Calculated properties

| crystal | symmetry | system | theory | electron affinity [eV] |
|---|---|---|---|---|
| CdHg4S5 | Cm | (010) surface, 6.2 Å film | DFT-r2SCAN | 4.5 |
| YAsO(100) | Imm2 | thickness t = 3.9 Å | DFT-HSE06 | 3.3 |
| CdClI | P21/m | free-standing 2D crystal, 1-layer | r2SCAN+D3(BJ) | 3.3 |
| Sr2MgS3 | P-3m1 | (10-10) surface, 14.0 Å film | TASK | 1.1 |
| Cd2ZnSe3 | - | thin (110)-oriented layer, thickness ≈ 8 Å, indexed as {21-30} in the underlying hexagonal cell | DFT-PBEsol | 4.1 |
| Cd2In2O5(11-20) | R3m | thickness t = 7.1 Å | HSEsol+SOC | 4.7 |
| YScIn2N4(100) | I-4m2 | thickness t = 11.8 Å | DFT-r2SCAN | 2.8 |
| GaAl2N3 | C2/m | (100) surface, 6.2 Å film | DFT-r2SCAN | 2.7 |
| MgCd3SeTe3(11-20) | P3m1 | thickness t = 6.8 Å | DFT (LDA) | 3.8 |
| In4P2AsSb | P3m1 | (11-20) surface, 8.6 Å film | DFT-r2SCAN | 3.8 |
| KNaSmTaO5(100) | P4/nmm | thickness t = 5.7 Å | HSE12 | 1.8 |
| CaS2O6 | - | free-standing 2D crystal | MS1 | 1.9 |